Simulation summary

Formula  Space group  System  Functional  Computed VBM–CBM gap [eV]
Mo₂W₃V₃ (0 1 0)  Immm  film thickness 10.9 Å  hybrid DFT (HSE06)  0.00